{"compound": "Sc4Ni8Pt8Zn3Au", "space_group": "Fmm2, orthorhombic", "method": "HSE06", "remark": "doubtful: it includes the strain energy of another functional's geometry", "mixing energy relative to ScNi2Pt2Au and ScNi2Pt2Zn in the Imm2 structure [meV/atom]": -8.980}